## cobalt vanadium germanide (Co2VGe) (#225)
the study of a magnetic slab (r2SCAN) results
rise of the most magnetic element's moment at the face: -0.17 μB

## quaternary Heusler MnFeCoGa (#216)
the study of a magnetic slab (r2SCAN) results
rise of the most magnetic element's moment at the face: 0.70 μB

## manganese cobalt germanide (Mn2CoGe) (#44)
the study of a magnetic slab (r2SCAN) results
rise of the most magnetic element's moment at the face: 0.39 μB

## indium vanadium oxide (InV2O5) (#63)
the study of a magnetic slab (r2SCAN) results
rise of the most magnetic element's moment at the face: 0.04 μB

## rhenium manganese boride (ReMn2B) (#63)
the study of a magnetic slab (r2SCAN) results
rise of the most magnetic element's moment at the face: 0.71 μB

## titanium iron cobalt germanide (TiFeCoGe) (#216)
the study of a magnetic slab (r2SCAN) results
rise of the most magnetic element's moment at the face: 0.81 μB